Calculated properties

Within r²SCAN+rVV10, K3Cs3GeI8 in R-3m is found to have a ΔE_hull of 53 meV per atom, an atomisation energy per atom of 2.80 eV atom⁻¹, a ρ of 3.53 g cm⁻³ and a formation energy per atom including spin-orbit coupling of -1.402 eV atom⁻¹.
Zr8Sn in I4/mmm was studied in r²SCAN, where its mean Bader charge on zirconium atoms equals 0.21 e and its mean Bader charge on tin atoms equals -1.63 e.
V2Rh6Pt in C2/m was studied in r²SCAN, where its interband ε2 at 3 eV equals 22 and its interband ε2 at 5 eV equals 5.1.
Within r²SCAN+rVV10, InBi3Te6 in Cmc21 is found to have a Te 5s orbital occupancy per atom of 1.8, a VBM-referenced center of mass of the occupied Te 5s partial DOS of -10.62 eV, a Te 5p orbital occupancy per atom of 4.4 and a VBM-referenced center of mass of the occupied Te 5p partial DOS of -2.10 eV.
Au2CaGe in Cmcm was studied in r²SCAN, where its ΔEf equals -0.57 eV atom⁻¹.
Within r²SCAN with spin–orbit coupling, Cs2CuScCl6 in Fm-3m is found to have an energy separation of the spin-split valence bands of 0.00 meV, a VB spin-splitting coefficient α of 0.00 eV Å, a conduction-band split-off energy of 0.023 eV, a SOC-induced conduction-band spin splitting of 0.00 meV and a spin-splitting strength α in the conduction band of 0.00 eV Å.
InBiFr2I6 in Fm-3m was studied in HSE06, where its theoretical band gap equals 0.44 eV.
Within r²SCAN shifted to the HSE06 gap, Ti3CuLa2Ca2O12 in P4/mmm is found to have an ordinary refractive index at 589 nm of 2.31 and a refractive index at 589 nm for light polarized along c of 2.16.
CuLu2CsS4 in Cmcm was studied in r²SCAN shifted to the HSE06 gap, where its theoretical blueshift of the absorption onset from the bandgap equals 0.34 eV, its lowest photon energy with direct absorption coefficient α_dir ≥ 10 μm⁻¹ equals 3.75 eV, its absorption coefficient at 589 nm from direct transitions equals 0.00 per μm and its ideal solar cell efficiency η (thickness L = 0.5 μm, direct absorption) equals 9.7 %.
Within r²SCAN, the 99Ru Mössbauer resonance in Ga3Ru2CoSc3 in P-62m is found to have an isomer shift (IS) at the Ru site relative to Ru metal of -0.04 mm/s, an eQV_zz(Ru) of 0.31 mm/s, a Ru-site Vzz of 4.06 ×10²¹ V/m² and a ηQ(Ru) of 0.00.
Within r²SCAN, Al2AuNi2 in P4/mbm is found to have a real part of the dielectric function at 633 nm of 5.6 and an imaginary permittivity ε″ at 633 nm of 26.
AlPtNiMn in F-43m was studied in r²SCAN, where its theoretical band gap equals 0.00 eV.